Crystal & Symmetry & Case & experimental value & Functional & Remark & Result \\
\hline
ZrTi$_7$N$_4$ & Amm2, No. 38 & neutral N-site vacancy ($\mathrm{V_{N}}$) (site 2 of 3), 24-atom cell, from the pure elements & - & SevenNet-l3i5 (machine-learned potential) & - & formation enthalpy 4.5 eV \\
vanadium dioxide(R) & - & - & - & RPBE & - & net magnetic moment μ 0.3 Bohr magnetons per atom \\
WMoSeTe$_3$ & P2$_1$/m, No. 11 & two-dimensional structure, 1 layer & - & rev-vdW-DF2 & - & directional harmonic mean hole mass ⟨1/m$_h$*⟩⁻¹ 0.583 m0 \\
alpha-tin & Fd-3m, No. 227 & (111) slab, 3.8 Å film, hydrogen-capped & - & DFT-PBEsol & - & VBM depth below vacuum 4.9 eV \\
body-centered cubic niobium & - & (110) slab, 4.7 Å film & Nb (Im-3m): mean surface energy 2.1 J/m² (high temperature, near melting point) & PW91 & doubtful: it includes the strain energy of another functional's geometry & E$_{surf}$ 2.1 J/m2 \\
A15 tantalum & - & (001) slab, 5.9 Å film & - & PBE+rVV10L & - & DOS within ~0.2 eV of E$_F$ 1.804 states/eV per atom \\
GaAl$_3$P$_3$As & Pmm2, No. 25 & neutral P-site vacancy ($\mathrm{V_{P}}$) (site 3 of 3), 32-atom cell & - & PBEsol+D3(BJ) & - & computed widest gap in the density of states around E$_F$ 0.971 eV; computed gap between the highest occupied and lowest unoccupied levels 0.000 eV \\
Si4H & - & sheet, with Br for the outermost H & - & hybrid DFT (HSE06) & - & computed min. direct gap 1.972 eV \\